Compound, Symmetry, Method, Volume [Å³/atom]
LaIrP, I41md, r2SCAN, 20.6